Compound  Symmetry  Functional  Remark  Result
orthorhombic Nb2Ni  Fmmm, No. 69  LDA  -  density of states within about 0.2 eV of the Fermi level 0.838 states/eV per atom; mean Fermi velocity 4.461 10⁵ m/s
tetragonal FeNiSi2  P4/mmm, No. 123  r2SCAN  -  density of states within about 0.2 eV of the Fermi level 0.271 states/eV per atom; mean Fermi velocity 5.936 10⁵ m/s; spin polarisation near the Fermi level -9.94 %; largest spin moment on one atom 1.374 μB
Ti2W3  R-3m  OFR2  -  density of states within about 0.2 eV of the Fermi level 1.115 states/eV per atom
PtZn3  P63/mmc  LDA  -  density of states within about 0.2 eV of the Fermi level 0.306 states/eV per atom
rhombohedral HfTa2MoO6  R3, No. 146  vdW-DF-cx  -  density of states within about 0.2 eV of the Fermi level 0.683 states/eV per atom; largest spin moment on one atom 0.000 μB
cubic Mn2FeGe  F-43m, No. 216  rMGGAC  doubtful  density of states within about 0.2 eV of the Fermi level 0.621 states/eV per atom; mean Fermi velocity 1.708 10⁵ m/s; spin polarisation near the Fermi level 18.98 %; largest spin moment on one atom 3.640 μB
HfAu2  I4/mmm  HSE06  -  density of states within about 0.2 eV of the Fermi level 0.358 states/eV per atom; mean Fermi velocity 3.302 10⁵ m/s
WTi2VC4  Pmm2  r2SCAN-L  -  density of states within about 0.2 eV of the Fermi level 0.853 states/eV per atom